First-principles data

clean W(110), surface W atom (bonded to 10 W, and to O and N of the adsorbate; 0.1 Å above the adsorbate-free surface's top heavy atom) beside intact adsorbed NO, coverage 0.88 per nm² / r²SCAN on r²SCAN+rVV10 geometries (remark: at best metastable, as a reacted form is lower) / Bader charge on W in the ground state: 0.54 e / Bader charge on W in the core-hole state, including the charge of the hole: -0.01 e